Calculated properties

OCHNCHO(ads) → CHNCHO(ads) + O(ads) on the Cu(111) surface; RPBE//rev-vdW-DF2 (remark: not checked against measurements); ΔE of reaction with adsorbates at infinite separation 2.20 eV
the reaction AlH3Br* → AlH3* + Br* on Al-terminated Al3Ti(110); rev-vdW-DF2 (remark: this method puts whole depositions too far uphill); ΔE of reaction with adsorbates at infinite separation 0.09 eV
conversion of the ring substituent C(C)(CH) to C(C)2 in adsorbed cyclo[C(C(C)(CH))CHCHC(CH2)CHCH], with release of H* onto Ru(0001); RPBE//rev-vdW-DF2 (remark: not checked against measurements); ΔE of reaction with adsorbates at infinite separation -0.08 eV
dissociation of adsorbed CH3NH into adsorbed CH2NH and H on the Al/Sc-terminated Al3Sc(111) surface; optB88-vdW//rev-vdW-DF2 (remark: not checked against measurements); ΔE of reaction with adsorbates at infinite separation -0.12 eV
dissociation of adsorbed C2H4 into CH2CH* and H* on Si-terminated TaSi2(10-12); RPBE//rev-vdW-DF2 (remark: not checked against measurements); ΔE of reaction with adsorbates at infinite separation -0.03 eV
reaction Ti(CH3CH(CH3)O)4(NH3)* → Ti(CH3CH(CH3)OH)(CH3CH(CH3)O)3(NH2)* on N/Ti-terminated TiN(100); RPBE//rev-vdW-DF2 (remark: this method puts whole depositions too far uphill); ΔE of reaction with adsorbates at infinite separation 0.06 eV
POF3(ads) → PF2O(ads) + F(ads) on the Mo(110) surface; rev-vdW-DF2 (remark: not checked against measurements); ΔE of reaction with adsorbates at infinite separation -1.47 eV
reaction Ni(CH3N(CH3)CH2C(CH3)O)(dmap)* → Ni(dmap)* + CH3N(CH3)CH2C(CH3)O* on Ni-terminated δ-Ni2Si(100) (axes b < a < c), dmap: 1-dimethylamino-2-propoxide; r2SCAN+rVV10//rev-vdW-DF2 (remark: this method puts whole depositions too far uphill); ΔE of reaction with adsorbates at infinite separation -0.56 eV
mono-H-terminated Ge(100)-(2×1) (one H bonded to each dimer atom), etch step (*Ge)2(*GeH)GeH + N2O(g) → (*Ge)(*GeH)GeH-O-*Ge + N2(g) (N2O inserting O into the Ge-Ge back bond), 1.28 nm² surface cell; rev-vdW-DF2//r2SCAN+rVV10 (remark: not checked against measurements; other bonds change too); reaction energy ΔE = E(separated products) − E(separated reactants) -2.25 eV; reaction energy from the separated reactants to the adsorbed products, before desorption -2.35 eV; desorption energy of the product molecule 0.10 eV
a-SiO2 (4.1 OH/nm²), reaction [CHO2]* + Ru(EtCp)2 → EtCp* + [CHO2]Ru(EtCp) (Ru(EtCp)2 = bis(ethylcyclopentadienyl)ruthenium) at a full inhibitor layer of HCOOH (bound by HCOOH + OH* → CHO2* + H2O; 4.1 per nm²), less one molecule per cell,, 1.45 nm² supercell; r2SCAN+rVV10 (remark: not checked against measurements; one patch of a glass that a learned potential made; the separated products may be too high; the slab has a lower form); net reaction energy with reactants and products at infinite separation 2.56 eV
the reaction CH3CH* → CH3C* + H* on Si-terminated MnP-type RhSi(011) (axes b < a < c); RPBE//rev-vdW-DF2 (remark: not checked against measurements); ΔE of reaction with adsorbates at infinite separation 0.91 eV
Ta3N5 in the amorphous state, reaction Ta-N + HF → Ta-F + H-N of one molecule with one Ta-N bond, breaking one 2.11 Å bond, chosen for its low saddle-point energy, between an attacked Ta with 7 N ligands and a leaving N linking 3 Ta at 91° and 138° to the bond; PBE0-D3(BJ) on r2SCAN+rVV10 geometries (remark: the same calculation in r2SCAN+rVV10 missed its lab check on reaction energies; a learned potential made the glass; other bonds change too; the search is unsure in glasses with a metal; the molecule splits at another bond first; the attacked bond doesn't fully break); ΔE_rxn (vs. free molecule + empty glass, negative = favourable) -0.84 eV